Calculated properties

Calculations on NaCl-type Al$_{0.83}$Sc$_{0.17}$N with Gd substituting 2.08% of the cations (fully relaxed, single Al$_{39}$Sc$_{8}$GdN$_{48}$ SQS) with r2SCAN+rVV10 yield an effective coordination number of N of 5.8 and a mean bond length of N of 2.066 Å.

Calculations on wurtzite-structure AlN containing 8.33 at.% calcium and 8.33 at.% titanium relative to total cations ((0001) epitaxial film, +2% biaxial strain, alloy modeled by one Al$_{40}$Ca$_{4}$Ti$_{4}$N$_{48}$ SQS) with r2SCAN+rVV10 yield an effective coordination number of N of 3.7 and a mean bond length of N of 1.921 Å.

With r2SCAN+rVV10, we obtain for a rocksalt (RS) Al$_{0.67}$Sc$_{0.33}$N supercell with substitutional doping of 2.08 Ti per 100 cations and 2.08 C per 100 anions (fully relaxed, single Al$_{31}$Sc$_{16}$TiCN$_{47}$ SQS) an effective coordination number of N of 5.8, a mean bond length of N of 2.099 Å, an effective coordination number of C of 5.8 and a mean bond length of C of 2.081 Å.

With r2SCAN+rVV10, we obtain for B3 (zinc blende) Al$_{0.67}$Sc$_{0.33}$N substitutionally doped with 4.17 cation% Be and 4.17 anion% O (fully relaxed, single Al$_{30}$Sc$_{16}$Be$_{2}$N$_{46}$O$_{2}$ SQS) an effective coordination number of N of 3.8, a mean bond length of N of 1.937 Å, an effective coordination number of O of 2.8 and a mean bond length of O of 1.899 Å.

Calculations on NaCl-type Al$_{0.67}$Sc$_{0.33}$N with La substituting 16.7% of the cations (fully relaxed, single Al$_{24}$Sc$_{16}$La$_{8}$N$_{48}$ SQS) with r2SCAN+rVV10 yield an effective coordination number of N of 4.1 and a mean bond length of N of 2.087 Å.

Calculations on wurtzite AlN with Ca on 16.7% of the cation sites and Si on 16.7% of the cation sites ((0001) film at +3% biaxial strain, one quasi-random Al32Ca8Si8N48 cell) with r2SCAN+rVV10 yield an effective coordination number of N of 3.3 and a mean bond length of N of 1.892 Å.

Calculations on layered hexagonal Al$_{0.67}$Sc$_{0.33}$N alloyed with B (16.7% of the cation sublattice), flat layers imposed (fully relaxed, single Al$_{24}$Sc$_{16}$B$_{8}$N$_{48}$ SQS) with r2SCAN+rVV10 yield an effective coordination number of N of 2.7 and a mean bond length of N of 1.761 Å.

Calculations on Gd-doped wurtzite Al$_{0.75}$Sc$_{0.25}$N with Gd on 16.7% of cation sites (fully relaxed, single Al$_{28}$Sc$_{12}$Gd$_{8}$N$_{48}$ SQS) with r2SCAN+rVV10 yield an effective coordination number of N of 3.5 and a mean bond length of N of 1.972 Å.